Computed values

According to CCSD(T) with measured sublimation enthalpies, the reaction Mo(CH2CHCH2)4(g) + 12 HCOOH(g) → Mo(s) + 24 CO(g) + 22 H2(g) has a heat of reaction at 298 K (ΔH) of 15.68 eV.

At the CCSD(T) with measured sublimation enthalpies level, the reaction Ru(CH3)Cp(CO)2(g) + 6 NH3(g) → Ru(s) + 6 HCN(g) + 2 CO(g) + 10 H2(g) shows a heat of reaction at 298 K (ΔH) of 10.82 eV.

At the CCSD(T) with measured sublimation enthalpies and rev-vdW-DF2's formation energy of the solid level, the reaction TiBr4(g) + 2 SiH4(g) → TiSi2(s) + 2 H2(g) + 4 HBr(g) shows a heat of reaction at 298 K (ΔH) of 2.10 eV.

At the CCSD(T) with measured sublimation enthalpies level, the reaction Ir(CH2CHCHCH2)Cp(g) + 47/4 O2(g) → Ir(s) + 9 CO2(g) + 11/2 H2O(g) shows a heat of reaction at 298 K (ΔH) of -53.47 eV.

According to CCSD(T) with measured sublimation enthalpies and rev-vdW-DF2's formation energy of the solid, the reaction 2 Ru(dmbd)(CO)3(g) + Si3H8(g) → Ru2Si3(s) + 6 C2H2(g) + 6 CO(g) + 8 H2(g) (dmbd: 2,3-dimethylbutadiene) has a heat of reaction at 298 K (ΔH) of 12.96 eV.

According to CCSD(T) with measured sublimation enthalpies, the reaction 1/2 [RhCl(PF3)2]2(g) + 1/4 CH3OH(g) → Rh(s) + 2 PF3(g) + 1/4 CO(g) + HCl(g) has a heat of reaction at 298 K (ΔH) of 1.16 eV.

At the ωB97M(2) with measured sublimation enthalpies and rev-vdW-DF2's formation energy of the solid level, the reaction MoI4(g) + 3 SiH4(g) → MoSi2(s) + SiI4(g) + 6 H2(g) (remark: the same calculation in ωB97M-V missed its lab check) shows a heat of reaction at 298 K (ΔH) of -4.01 eV.

According to CCSD(T) with measured sublimation enthalpies and rev-vdW-DF2's formation energy of the solid, the reaction Ni(tmeda)Cl2(g) + 3/2 Si2H6(g) → NiSi2(s) + tmeda(g) + SiCl2(g) + 9/2 H2(g) (tmeda: tetramethylethylenediamine) has a heat of reaction at 298 K (ΔH) of -0.40 eV.

At the ωB97M(2) with measured sublimation enthalpies and rev-vdW-DF2's formation energy of the solid level, the reaction Co(acac)2(g) + 2 SiH3N(CH3)2(g) → CoSi2(s) + 2 CH3NCH2(g) + 3 C2H2(g) + 4 CO(g) + 8 H2(g) (acac: acetylacetonate) (remark: the same calculation in ωB97M-V missed its lab check) shows a heat of reaction at 298 K (ΔH) of 11.81 eV.

At the CCSD(T) with measured sublimation enthalpies and rev-vdW-DF2's formation energy of the solid level, the reaction 3 Ir(CH2CHCH2)(CO)3(g) + 5 SiH3CH3(g) → Ir3Si5(s) + 3 CH3CHCH2(g) + 5/2 C2H4(g) + 9 CO(g) + 17/2 H2(g) shows a heat of reaction at 298 K (ΔH) of 0.33 eV.

At the CCSD(T) with measured sublimation enthalpies and rev-vdW-DF2's formation energy of the solid level, the reaction RhH(PF3)4(g) + SiH4(g) → RhSi(s) + 4 PF3(g) + 5/2 H2(g) shows a heat of reaction at 298 K (ΔH) of 0.01 eV.

At the ωB97M-V with measured sublimation enthalpies and rev-vdW-DF2's formation energy of the solid level, the reaction Pt(acac)2(g) + 2 SiH3Cl(g) → PtSi(s) + 2 CH3C(O)CHCCH2(g) + SiCl2(g) + 2 H2(g) + 2 H2O(g) (acac: acetylacetonate) (remark: this method missed its lab check) shows a heat of reaction at 298 K (ΔH) of 1.42 eV.